First-principles data

At the rVV10 level, monoclinic ordered HfS$_{1.5}$Te$_{0.5}$ (No. 6) (remark: without LO-TO splitting) shows a maximum zone-center phonon frequency (no LO-TO splitting) of 306 cm⁻¹.
At the GGA-PBEsol level, triclinic Pb$_7$S$_5$Se$_2$ (No. 2) (remark: doubtful: it relaxed to a cell whose proportions differ from the given one's by over 8%; without LO-TO splitting) shows a maximum zone-center phonon frequency (no LO-TO splitting) of 221 cm⁻¹.
According to PET-MAD-S 1.6 (machine-learned potential), In5P4As (R-3m) (remark: without LO-TO splitting) has a maximum zone-center phonon frequency (no LO-TO splitting) of 256 cm⁻¹.
According to rVV10, monoclinic MgB$_2$F$_8$ (No. 12) (remark: without LO-TO splitting) has a maximum zone-center phonon frequency (no LO-TO splitting) of 1177 cm⁻¹.
At the GGA-PBEsol level, orthorhombic PbBa$_2$F$_6$ (No. 71) (remark: without LO-TO splitting) shows a maximum zone-center phonon frequency (no LO-TO splitting) of 308 cm⁻¹.
At the MACE-MPA-0 (machine-learned potential) level, tetragonal MgK$_2$GeSe$_4$ (No. 121) (remark: without LO-TO splitting) shows a maximum zone-center phonon frequency (no LO-TO splitting) of 262 cm⁻¹.
According to PET-OMAD-S+D3(BJ) (machine-learned potential), monoclinic CuYCaTe$_3$ (No. 11) (remark: without LO-TO splitting) has a maximum zone-center phonon frequency (no LO-TO splitting) of 203 cm⁻¹.
At the PET-OMAD-S (machine-learned potential) level, Nb2WTiC4 (R3m) (remark: without LO-TO splitting) shows a maximum zone-center phonon frequency (no LO-TO splitting) of 691 cm⁻¹.